Computed values

Q: What does HSE06 give for interstitial O near the interface of Al2O3 on cation-terminated In0.5Ga0.5As(001) (6.0 Å into the In0.5Ga0.5As from interface 2, the lower cation-terminated (001) face of In0.5Ga0.5As against Al2O3, bonded to 1 As + 1 Ga + 1 In at charge +2, bonded to 2 Ga + 2 In at charge -2) (remark: one site in one model; one charge is only metastable; its depth differs with its charge; this method missed its lab check; includes rebonding)?
A: The mass-weighted structural difference between the equilibrium geometries in charge states 0 and -2 is 16.1 amu^½ Å.

Task: estimate the HSE06 result for interstitial Cl near the interface of amorphous HfO2 on amorphous In3GaZn2O8 (0.3 Å into the amorphous In3GaZn2O8 from interface 2, bonded to 1 O + 1 Zn at charge +1, bonded to 2 Hf + 1 Zn at charge -1) (remark: one site in one model; a metastable level; the glass itself may hold the carrier; includes a wider rearrangement of the stack; not converged with the cell's size; this method missed its lab check; includes rebonding).
Answer: mass-weighted structural difference between the equilibrium geometries in charge states +1 and 0 14.3 amu^½ Å

Task: estimate the r2SCAN result for Zn substituting for Y in C-type Y$_{2}$O$_{3}$ (yttrium site having 6 oxygen neighbours, mean distance 2.28 Å, excess of spin-up over spin-down worth 1 μB at charge -2 and 0 μB at charge -3) (remark: it has rearranged away from the named sites; one charge is never the lowest (negative U)).
Answer: generalised configuration coordinate offset ΔQ between the -2 and -3 charge states 3.55 amu^½ Å and largest atomic displacement between the -2 and -3 charge states 0.54 angstrom

Q: What does HSE06 give for Rh substituting for Hf in ordered Hf$_{0.5}$Zr$_{0.5}$O$_{2}$ in Pc (spin-polarized, total moment 2 μB at charge state +1 and 1 μB at charge state 0)?
A: The generalised configuration coordinate offset ΔQ between the +1 and 0 charge states is 2.83 amu^½ Å and the largest atomic displacement between the +1 and 0 charge states is 0.24 angstrom.

Task: estimate the HSE06 result for the Zr-S pair (Zr$_\text{Si}$–S$_\text{O}$) in alpha-quartz SiO$_{2}$ (spin-polarized, total moment 1 μB at charge state -1 and 0 μB at charge state -2) (remark: it has rearranged away from the named sites).
Answer: generalised configuration coordinate offset ΔQ between the -1 and -2 charge states 9.78 amu^½ Å and largest atomic displacement between the -1 and -2 charge states 0.87 angstrom

Q: What does DD-r2SCAN give for the C-C pair (C$_\text{Si}$–C$_\text{Si}$) in beta-Si$_{3}$N$_{4}$ in P6$_{3}$/m (total magnetic moment 0 μB for q = 0 and 1 μB for q = -1, metastable configuration at q = -1) (remark: one charge is never the lowest (negative U); the pair isn't bound at some charges)?
A: The generalised configuration coordinate offset ΔQ between the 0 and -1 charge states is 0.99 amu^½ Å and the largest atomic displacement between the 0 and -1 charge states is 0.18 angstrom.

Task: estimate the r2SCAN result for the H-W pair (H$_\text{i}$–W$_\text{Hf}$) in baddeleyite-type HfO$_{2}$ (spin-polarized, total moment 1 μB at charge state -2 and 0 μB at charge state -3).
Answer: generalised configuration coordinate offset ΔQ between the -2 and -3 charge states 2.28 amu^½ Å and largest atomic displacement between the -2 and -3 charge states 0.20 angstrom

Task: estimate the HISS result for the Cr-Zn pair (Cr$_\text{i}$–Zn$_\text{Si}$) in diamond cubic Si in Fd$\bar{3}$m (spin-polarized, total moment 3 μB at charge state +1 and 4 μB at charge state 0).
Answer: generalised configuration coordinate offset ΔQ between the +1 and 0 charge states 1.42 amu^½ Å and largest atomic displacement between the +1 and 0 charge states 0.09 angstrom

Q: What does r2SCAN give for Ga on In's site next to a vacancy of In in bixbyite In2O3 in Ia-3 (on the In site with 6 O neighbours at a mean 2.19 Å and the In site with 6 O neighbours at a mean 2.19 Å, net spin 1 μB at charge -2 and 0 μB at charge -3, in a metastable form at charge -3) (remark: one charge is never the lowest (negative U))?
A: The generalised configuration coordinate offset ΔQ between the -2 and -3 charge states is 2.84 amu^½ Å and the largest atomic displacement between the -2 and -3 charge states is 0.18 angstrom.

Task: estimate the HSE06 result for Cr substituting for La in hexagonal La$_{2}$O$_{3}$ in P$\bar{3}$m1 (spin-polarized, total moment 2 μB at charge state +1 and 3 μB at charge state 0).
Answer: generalised configuration coordinate offset ΔQ between the +1 and 0 charge states 3.02 amu^½ Å and largest atomic displacement between the +1 and 0 charge states 0.24 angstrom

Task: estimate the r2SCAN result for Co substituting for Al in wurtzite AlN (spin-polarized, total moment 5 μB at charge state +1 and 4 μB at charge state 0).
Answer: generalised configuration coordinate offset ΔQ between the +1 and 0 charge states 0.64 amu^½ Å and largest atomic displacement between the +1 and 0 charge states 0.06 angstrom

Q: What does HISS give for P substituting for O in β-Ga$_{2}$O$_{3}$ in C2/m (oxygen site having 3 gallium neighbours, mean distance 1.91 Å, excess of spin-up over spin-down worth 1 μB at charge 0 and 0 μB at charge -1) (remark: one charge is never the lowest (negative U))?
A: The generalised configuration coordinate offset ΔQ between the 0 and -1 charge states is 3.25 amu^½ Å and the largest atomic displacement between the 0 and -1 charge states is 0.28 angstrom.